First-principles data

When Mg₂CaI₆ (C2/m, monoclinic) is calculated with r²SCAN+rVV10, the formation energy is -1.69 eV atom⁻¹. When ZrPb2S5Se (P3m1) is calculated with vdW-DF3-opt2, the formation energy is -0.62 eV atom⁻¹.